Calculated properties

- AsAuRb2 (Cmcm, no. 63): DFT (PBE) volume per atom 35 Å³ per atom
- La2MgCoO6 (P21/c): r²SCAN+U (remark: the magnetic order is undecided) magnetic moment per atom 0.3 μB per atom
- caesium calcium chloride (CsCaCl3) (Cmcm, no. 63): r²SCAN+rVV10 volume per atom 30 Å³ per atom
- AsCo2Mn (Fm-3m, no. 225): DFT (r2SCAN) heat of formation -0.2 eV/atom
- Ba3PdS5 (P63/mcm): r²SCAN+rVV10 heat of formation -1.6 eV/atom
- Ga3Ir2LuSc2 (P3m1, no. 156): DFT (PBE) density ρ 9.57 g/cm³, energy relative to competing phases 36 meV/atom, cohesive energy (E_coh) 5.14 eV/atom, density of states at the Fermi level 0.26 per eV per atom
- Dy2KNiO5 (Pnma, no. 62): r²SCAN+U heat of formation -2.8 eV/atom
- thallous perrhenate (TlReO4) (P4/nbm, no. 125): hybrid DFT (HSE06) computed band gap 3.6 eV
- BaCsSbSnTe2 (Cmcm, no. 63): DFT (PBE) volume per atom 48 Å³ per atom
- lithium strontium germanate (Li2SrGeO4) (I-42m, no. 121): hybrid DFT (HSE06) magnetic moment per atom 0.0 μB per atom
- O4RuTi (P21/c, no. 14): r²SCAN+U density ρ 5.59 g/cm³
- HfI6K2 (Fm-3m, no. 225): an optimally tuned hybrid (PBE-based) tuned percentage of short-range HF exchange 45.9 %, spread Ω of the Wannier function used in the optimal tuning 2.41 Å²
- HfLuNbO6 (Pc, no. 7): hybrid DFT (HSE06) computed minimum direct energy gap 5.09 eV, density ρ 8.55 g/cm³
- Ba2ClIr (R-3m, no. 166): hybrid DFT (HSE06) computed band gap 1.1 eV
- CuLiS (F-43m, no. 216): DD-r²SCANH with spin-orbit coupling computed band gap 2.5 eV; vs experiment: CuLiS (phase not stated): optical gap 2.0 eV (assuming indirect transition, sputtered film, optical transmission and reflection)
- H2OSi (P21/m, no. 11): r²SCAN+D4 computed minimum direct energy gap 5.56 eV